{"formula": "perovskite KMgF₃", "xc": "r2SCAN", "enthalpy of formation [eV/atom]": -3.60}